Calculated properties

We ran r2SCAN+rVV10 shifted to the HSE06 gap on the potassium silver uranium telluride KAgUTe3 (Cmcm) and found that its computed blueshift of the absorption onset from the bandgap is 0.47 eV, its optical absorption edge at 10 μm⁻¹ (direct transitions only) is 2.04 eV, its direct absorption coefficient at 589 nm is 13 per μm and its ideal solar cell efficiency η (thickness L = 0.5 μm, direct absorption) is 18.1 %. When the yttrium zinc indium germanide Y3ZnIn3Ge2 (P-62m) is calculated with r²SCAN, the real permittivity ε′ at 633 nm is 2.9 and the imaginary part of the relative permittivity at 633 nm is 24. We ran r2SCAN+rVV10 on trigonal GST-427 and found that its mean atoms-in-molecules (AIM) basin volume for Ge is 20.1 Å3, its mean atoms-in-molecules (AIM) basin volume for Sb is 25.5 Å3 and its mean atoms-in-molecules (AIM) basin volume for Te is 34.6 Å3. When Ce3GaS6 (Cmc21) is calculated with r²SCAN, the EFG Vzz (Ga) is -1.72 ×10²¹ V/m², the electric field gradient asymmetry η at the gallium nucleus is 0.69, the unsigned quadrupole coupling constant (QCC) of Ga is 7.12 MHz and the highest zero-field quadrupole resonance frequency of the Ga nuclei is 3.83 MHz. We ran r²SCAN on the copper manganese selenide CuMn2Se4 (Fd-3m) (remark: metallic, and in good metals electrons carry most of the heat) and found that its bulk/shear modulus ratio is 2.91, its longitudinal acoustic velocity is 4.29 km/s, its vt is 2.08 km/s, its mean sound velocity vm is 2.34 km/s, its Debye temperature θD is 255 K and its minimum lattice thermal conductivity κ_min is 0.63 W/(m K). When CaPd2Al9 (I41/amd) is calculated with r²SCAN, the Pd 4d electron count per atom (filled states) is 9.3, the occupied Pd 4d band centre relative to EF is -4.71 eV, the Al 3p electron count per atom (filled states) is 2.3 and the occupied Al 3p band centre relative to EF is -4.21 eV. When Mg3Ga8Al3 intermetallic (Immm) is calculated with r²SCAN, the first-neighbor distance r(Ga–Ga) is 2.53 Å, the distance between the nearest gallium and aluminum atoms is 2.67 Å and the distance between the nearest magnesium and gallium atoms is 3.01 Å. When RbFePdF6 (P312) is calculated with r2SCAN+U shifted to the HSE06 gap, the refractive index in the long-wavelength limit is 1.50, the optical dielectric constant is 2.26, the real refractive index (589 nm) is 1.52, the long-wavelength refractive-index anisotropy is 0.056, the birefringence at 589 nm is 0.065 and the Abbe number (νd) is 34.